Calculations on a free-standing (-111) film of 8 cation layers cut from monoclinic (P21/c) Hf0.5Zr0.5O2 (Hf and Zr in alternate planes, with 4 × (O replaced by 2 F) on each face per 44 Å² cell) with r2SCAN+rVV10 (remark: not checked against measurements) yield a surface stress σs parallel to the 6.73 Å side of the cell (+ tensile, − compressive) of -0.52 N/m, a surface stress in the in-plane direction orthogonal to the 6.73 Å edge of the surface cell (positive values tensile) of -1.47 N/m and a magnitude of the surface shear stress along the 6.73 Å cell edge of 0.58 N/m.